HSE06 on r2SCAN geometries gives a Zn atom (neighbours O at 1.95, 2.04 and 2.05 Å; H at 1.61 Å; nearest metal Zn at 2.75 Å; 1.61 Å from the defect) at an O vacancy holding two H (charge 0; as two H on metals; the missing O was bonded to 3 Zn; nearest metals Zn at 1.6 Å, Zn at 2.1 Å, Zn at 2.3 Å, Zn at 3.1 Å and In at 3.7 Å) in melt-quenched amorphous InGaZnO4 (quench rate 270 K/ps) (remark: such values missed their lab check; a learned potential made the glass; the sign means little, as η is near 1) a ⁶⁷Zn quadrupole coupling constant (C_Q) of 14.0 MHz and a quadrupolar asymmetry of 0.97. rev-vdW-DF2//r2SCAN+rVV10 gives the reaction Si-H* + BuSH → Si-SBu* + H2 (BuSH = butanethiol) on H-terminated Si(100)-(2×1), one H per surface dimer atom (1.18 nm² cell) (remark: not checked against measurements) a reaction energy to the adsorbed products, relative to the separated reactants of -0.76 eV and a ΔE_rxn (separated reactants → separated products) of -0.78 eV. DFT-r2SCAN predicts that Mg on Si's site next to interstitial H in 4H-SiC (P63mc) (4H polytype, charge 0, C1 but nearly Cs symmetry, local vibrational mode: the 3rd highest of 3, in a phonon gap) (remark: its lab check passed, but had no case like this; a nearby empty level may soften the modes too much; less sure, as it changed much in a smaller cell) has a harmonic vibrational frequency of 694 1/cm. r2SCAN-D4//ωB97X-D3(BJ) gives the gas-phase dissociative ionization e⁻ + SiMe3(dmae) → SiMe2(dmae)⁺ + CH3 + 2 e⁻ (dmae: 2-dimethylaminoethoxo) (remark: not checked against measurements) a thermodynamic threshold energy at 0 K of 7.56 eV. RPBE//rev-vdW-DF2 gives TiNCl2* dissociation into TiCl2* and N* on the N/Ti-terminated TiN(100) surface an ETS − EIS, with the adsorbed reactant as initial state of 2.96 eV. ωB97M-V//ωB97X-D3(BJ) gives gaseous Si(NMe2)2 (name: bis(dimethylamido)silicon) a contribution of nitrogen 2p atomic orbitals to the molecular orbital that loses an electron on vertical ionization of 46 %, a contribution of silicon 3s atomic orbitals to the molecular orbital that loses an electron on vertical ionization of 18 %, a contribution of silicon 3p atomic orbitals to the molecular orbital that loses an electron on vertical ionization of 17 %, a contribution of hydrogen 1s atomic orbitals to the molecular orbital that loses an electron on vertical ionization of 10 %, a contribution of carbon 2p atomic orbitals to the molecular orbital that loses an electron on vertical ionization of 4 % and a root-mean-square orbital radius r_rms of the electron removed by vertical ionization of 2.0 Å. ωB97M(2)//PBE0-D3(BJ) predicts that the gas-phase reaction LaH3 + NH3 → LaH2(NH2) + H2 (remark: not checked against measurements) has a reaction enthalpy ΔHr at T = 298 K of -108.5 kJ mol⁻¹. ωB97M(2)//PBE0-D3(BJ) gives the gas-phase reaction W(NtBu)2(OtBu)2 → W(NtBu)2(OtBu) + OtBu (remark: not checked against measurements) a BDE_298 of 441.1 kJ mol⁻¹. B2GP-PLYP-D3(BJ)//ωB97X-D3(BJ) gives the gas-phase dissociative ionization e⁻ + SH(OMe) → S(OMe) + H⁺ + 2 e⁻ (remark: not checked against measurements) a thermodynamic threshold energy at 0 K of 16.72 eV. optB88-vdW//rev-vdW-DF2 gives HCl adsorbed on RhAl(110) exposing both Al and Rh atoms (remark: the same calculation in rev-vdW-DF2 missed its lab check; some starts fell apart, so it may be short-lived) an E_ads (negative if bound) of -0.28 eV. r2SCAN + a Boltzmann size-effect model predicts that Re3N (P-6m2) ((11-20) top surface, current in that plane and perpendicular to [1-100], single crystal with fully diffuse surfaces) (remark: not checked against measurements; its bulk resistivity comes from a calculation that missed its lab check) has an electrical resistivity as a 5 nm thin film at 295 K of 13.7 uOhm cm, an electrical resistivity as a 10 nm thin film at 295 K of 12.2 uOhm cm and an electrical resistivity as a 20 nm thin film at 295 K of 11.5 uOhm cm. transition-state theory on r2SCAN+rVV10 predicts that the reaction Hf(NMe2)4 → C8H23HfN4* + H* (by C-H scission; Hf(NMe2)4 = tetrakis(dimethylamido)hafnium) at a full inhibitor layer of aniline (bound by aniline → C6H6N* + ½ H2; 4.3 per nm²) on bare NiAl(110) (0.92 nm² cell, gas at 10 Pa) (remark: not checked against measurements; a higher saddle may lie on the way; an unconfirmed saddle; the inhibitors move aside, over an unknown barrier; with estimated vibrations) has a kB T² d ln k/dT for the reaction from the adsorbed state at 250 °C of 2.94 eV, a log10(ν / s⁻¹) of the reaction out of the adsorbed state at 250 °C of 8.6, a log10 of the rate constant from the adsorbed state in s⁻¹ at 250 °C of -19.7, a log10(k_rev/s⁻¹) at 250 °C of -4.2 and a lg of the reactive collision probability at the surface at 250 °C of -32.5. harmonic transition-state theory on optB88-vdW//rev-vdW-DF2 gives the loss of one Br atom from adsorbed AlH3Br to the Mo(110) surface, leaving AlH3* and Br* (remark: the same calculation in rev-vdW-DF2 missed its lab check on barriers; no saddle, as the path falls straight to the products; further bonds break past the saddle) a log10 of the reverse reaction rate per site in s⁻¹ at unit coverages and 300 °C of 9.1. PBEsol on r2SCAN geometries predicts that an extra Be atom in hydrogenated amorphous silicon carbonitride (SiCN:H) with 39% H (charge +1, Fermi level at mid-gap, mean over cells' lowest sites) (remark: not checked against measurements; the glass is a bond-switching model; charge or spin leaves the guest in some cells) has an E_sol vs. bulk Be of 1.39 eV and a solution energy with a gas-phase Be atom as reference of -2.59 eV. ωB97M-V//PBE0-D3(BJ) gives the gas-phase reaction SiPh(OMe)3 + H2O → Si(OH)(OMe)3 + C6H6 (remark: not checked against measurements) a reaction enthalpy ΔHr at T = 298 K of -104.1 kJ mol⁻¹, a reaction free energy at 298 K and 1 bar of -106 kJ mol⁻¹, a reaction free energy at 500 K and 1 bar of -109 kJ mol⁻¹ and a reaction free energy at 700 K and 1 bar of -112 kJ mol⁻¹. r2SCAN molecular dynamics predicts that one impact of a neutral 25 eV H atom on single-layer MoS2 (incident along the normal, on a line that passes 1.44 Å from S at the top and 1.89 Å from S at the top, slab at 0 K) (remark: the error in the total energy is over a tenth of the energy lost; one trajectory, not a mean) has a kinetic energy of the remaining atoms at the end of the simulation (76 fs) of 0.01 eV, a potential energy change at the end of the simulation (76 fs) of 0.02 eV and a cumulative energy removed by heat-bath damping at the end of the run (t = 76 fs) of 0.00 eV. B2GP-PLYP-D3(BJ)//ωB97X-D3(BJ) predicts that the gas-phase ion-pair formation e⁻ + CF3SO3H → CF3SO2⁺ (as loosely held pieces) + OH⁻ + e⁻ (parent molecule: trifluoromethanesulfonic acid) (remark: not checked against measurements) has a thermodynamic threshold energy at 0 K of 11.30 eV. BEEF-vdW on rev-vdW-DF2 geometries gives an ordered monolayer of the phosphonic acid C8H19O3P (R-PO(OH)2 → RPO3H* + H*, R = octyl, H* on a surface anion) on bare wurtzite ZnO(10-10) (remark: not checked against measurements; a small difference, which magnifies errors; at one density or more, a proton has passed between the heads, so the equation gives their average form) a reaction energy per additional molecule as coverage goes from 2.98 to 3.98 nm⁻² (negative if favourable) of -2.0 eV. DFT-r2SCAN gives the P21/c monoclinic phase of Hf0.5Zr0.5O2 with Mg dopants at 3.12% of cation sites and charge-neutralizing O vacancies at 1.56% of sites (clamped to the polar phase's (111) plane at -2% biaxial strain, in its own lowest orientation, one quasi-random Zr16Hf15MgO63 cell) (remark: not checked against measurements; the monoclinic phase is strongly distorted) a tr(ε^S)/3 (static, relative) of 21.7, a clamped out-of-plane static permittivity, long axis ≈55° and twofold axis ≈55° from the film normal, normal within its acute angle of 20.8, an orientationally averaged ε∞ of 4.64, a lowest principal low-frequency permittivity at constant strain, electronic plus ionic of 16.0, an intermediate principal low-frequency dielectric constant at constant strain, ionic plus electronic of 21.2 and an ε_max^S (static, largest principal value) of 28.0. B2GP-PLYP-D3(BJ)//ωB97X-D3(BJ) predicts that the vapor-phase elimination of atomic F from BF(NH2) to give B(NH2) (remark: not checked against measurements) has a BDE at 0 K of 5.64 eV. r2SCAN+rVV10 gives a freestanding (010)-oriented Hf0.5Zr0.5O2 thin film 6 cation layers thick, cut from the ferroelectric orthorhombic Pca2_1 phase (polar axis c, Hf and Zr in alternate planes, with 1 × (O added as a peroxide) on each face per 27 Å² cell) (remark: not checked against measurements) an ECoN in cation layer 1 (numbered from the side with the higher vacuum level) of 6.1, an ECoN in cation layer 2 (numbered from the side with the higher vacuum level) of 6.2, an ECoN in cation layer 3 (numbered from the side with the higher vacuum level) of 6.8, an ECoN in cation layer 4 (numbered from the side with the higher vacuum level) of 6.8, an ECoN in cation layer 5 (numbered from the side with the higher vacuum level) of 6.1 and an ECoN in cation layer 6 (numbered from the side with the higher vacuum level) of 5.9. RPBE-D3//r2SCAN+rVV10 gives GeCl4 adsorbed on a bare anatase TiO2(101) slab (coverage 0.86 per nm², reacted: split into GeCl3 (on O and Ti) and Cl (on Ti), 1 Ge-Cl bond opened) (remark: not checked against measurements; other products may be lower) an energy of reactive adsorption from the gas phase, negative for exothermic adsorption of -0.80 eV. scalar-relativistic Hartree-Fock gives the isolated neutral Co–Y diatomic system (lowest electronic state found, relative to the separate atoms) (remark: not checked against measurements) an energy relative to the separated atoms at R = 2 Å of 3.234 eV. r2SCAN + transition-state theory with a kT/h prefactor predicts that an O vacancy near the interface of amorphous HfO2 on amorphous In2O3 (5.4 Å into the amorphous HfO2 from interface 1, total charge +1, reaction: H in the O vacancy → the vacancy + H on a nearby anion) (remark: one path at one site in one model; not checked against measurements) has a log10 of the ZPE-corrected forward rate constant in s⁻¹ at 125 °C of -16.9 and a log10 of the ZPE-corrected forward rate constant in s⁻¹ at 400 °C of -4.5. PBEsol on HSE06 geometries predicts that a pair made of magnesium replacing silicon and interstitial fluorine (Mg_Si–F_i) in low quartz (SiO2) (charge -2, spin 1/2, about C1 symmetry, nucleus: Si with 4 O at 1.64 to 1.69 Å and 1 F at 1.77 Å, 1.67 Å from the atom with the most spin) (remark: the isotropic part lacks core polarization) has a ²⁹Si isotropic hyperfine coupling constant of 35.3 MHz and an A_dip(²⁹Si) (A∥ = A_iso + 2A_dip) of -0.82 MHz. DFT-r2SCAN gives antipolar Pbca ZrO2 co-doped with 3.12% Nb on the cation sublattice and 1.56% N on the anion sublattice (stress-free, one quasi-random Zr31NbO63N cell) (remark: not checked against measurements) an energy relative to the polar orthorhombic Pca2_1 phase of -7.3 meV per formula unit. r2SCAN+rVV10 predicts that a surface Ru atom (bonded to 9 Ru, and to Cl of the adsorbate; level with the adsorbate-free surface's top heavy atom; one of 3 alike) beside reacted BCl3 (split into BCl2 (on Ru) and Cl (on Ru)) on bare Ru(0001) (coverage 0.99 per nm²) (remark: other products may be lower) has a length of the shortest ruthenium–ruthenium bond of 2.58 Å, a largest bond length d(Ru–Ru) of 2.74 Å and a ruthenium–chlorine bond distance to the adsorbate of 2.46 Å. r2SCAN with HSE06 band edges predicts that interstitial tungsten (W_i) in GaN (remark: a lower state may be missing; spin-orbit coupling matters here, and is left out; less sure for a partly filled d or f shell; a charge may not be stable; an unsure finite-size correction; the host's gap may be too narrow) has a trap level Et − Ev (4+/5+) of 0.30 eV and a trap depth Ec − Et (4+/5+) of 2.92 eV. DFT-HSE06 gives a single water molecule incorporated molecularly or as two hydroxyl groups in amorphous indium gallium zinc oxide (In:Ga:Zn = 3:1:1) (mean over sites beside voids, Fermi level at the conduction band minimum, against water vapour) (remark: a learned potential made the glass; not checked against measurements, and a related check on crystals missed; without dispersion) a formation energy (charge 0, as two hydroxyls) of -0.90 eV and a formation energy (charge 0, as a whole molecule) of -0.42 eV. r2SCAN+rVV10 gives tetragonal (P42/nmc) Hf0.5Zr0.5O2 co-doped with 12.5 at.% Y and 12.5 at.% Ta (cation basis) (stress-free, one quasi-random Hf12Zr12Y4Ta4O64 cell) an ECN of Ta of 4.9, a mean bond distance of Ta to its bonded neighbours of 1.953 Å, an ECN of O of 3.2 and a mean bond distance of O to its bonded neighbours of 2.133 Å. PBEsol on rescaled r2SCAN geometries predicts that Os (P6_3/mmc) (remark: not checked against measurements) has a bulk ballistic G/A along [2-1-10] (T = 300 K) of 1.19 ×10¹⁵ S/m². ωB97M-V//ωB97X-D3(BJ) predicts that the gas-phase dissociative electron attachment e⁻ + PHBr2 → PHBr⁻ + Br (remark: not checked against measurements) has a thermodynamic threshold energy at 0 K of 1.06 eV.